Formula  Space group  System  experimental value  Method  Result
orthorhombic K$_2$TlBr$_3$  Immm  -  -  GGA-PBEsol  lowest optical phonon frequency at Γ (imaginary shown as negative) 37.29 1/cm; mean clamped-ion dielectric constant 3.367; mean long-wavelength refractive index 1.835
tetragonal K$_2$MgGeS$_4$  I$\bar{4}$2m  -  -  BLYP+D3  lowest optical phonon frequency at Γ (imaginary shown as negative) 62.66 1/cm
tetragonal MoRu$_4$Al$_3$  P4/mmm  -  -  HISS  lowest optical phonon frequency at Γ (imaginary shown as negative) 175.5 1/cm
tetragonal SrTe$_3$  P$\bar{4}$2$_1$m  -  -  GGA-PBEsol  lowest optical phonon frequency at Γ (imaginary shown as negative) 25.72 1/cm
monoclinic C$_4$H$_3$BrN$_2$  P2$_1$/c  at p = 1 GPa  -  HSE06+D3(BJ)  lowest optical phonon frequency at Γ (imaginary shown as negative) 27.45 1/cm
rhombohedral Ti$_3$Co$_4$Pt  R$\bar{3}$m  -  -  GGA-PBEsol  lowest optical phonon frequency at Γ (imaginary shown as negative) 109.3 1/cm
hexagonal Hf$_3$PdCu$_2$Zn$_3$  P$\bar{6}$2m  -  -  MACE-MPA-0 (machine-learned potential)  lowest optical phonon frequency at Γ (imaginary shown as negative) 69.20 1/cm
rhombohedral LuAuO$_2$  R$\bar{3}$m  -  -  vdW-DF-C09  lowest optical phonon frequency at Γ (imaginary shown as negative) 73.46 1/cm
Zr3Pt3Ge2Si  P-62m  -  -  GGA-PBEsol  lowest optical phonon frequency at Γ (imaginary shown as negative) 46.34 1/cm
rock-salt ScN  Fm-3m  +1% biaxial strain in the (001) plane  -  GGA-PBEsol  lowest optical phonon frequency at Γ (imaginary shown as negative) 270.5 1/cm
Fe5Mn3  I4/mmm  -  -  GGA-PBEsol  lowest optical phonon frequency at Γ (imaginary shown as negative) 194.2 1/cm
ScMnGe  I4/mmm  -  -  SevenNet-l3i5 (machine-learned potential)  lowest optical phonon frequency at Γ (imaginary shown as negative) 130.9 1/cm
α-quartz SiO2  P3221  -  electronic permittivity 2.4 (α-quartz), refractive index 1.55 (quartz, average index), size of the birefringence 0.009 (quartz, approximate value)  GGA-PBEsol  lowest optical phonon frequency at Γ (imaginary shown as negative) 119.4 1/cm; mean clamped-ion dielectric constant 2.496; mean long-wavelength refractive index 1.580; birefringence n$_∥$ − n$_⊥$ relative to the optic axis 0.010
Sn5Pb3Si2  Imm2  -  -  PET-MAD-S 1.6 (machine-learned potential)  lowest optical phonon frequency at Γ (imaginary shown as negative) 21.08 1/cm
monoclinic C$_3$H$_5$AuClN  P2$_1$/m  at p = 1 GPa  -  MACE-MPA-0+D3(BJ) (machine-learned potential)  lowest optical phonon frequency at Γ (imaginary shown as negative) 34.64 1/cm
monoclinic Sr$_2$SnPbO$_6$  C2/m  -  -  MACE-MPA-0 (machine-learned potential)  lowest optical phonon frequency at Γ (imaginary shown as negative) 66.82 1/cm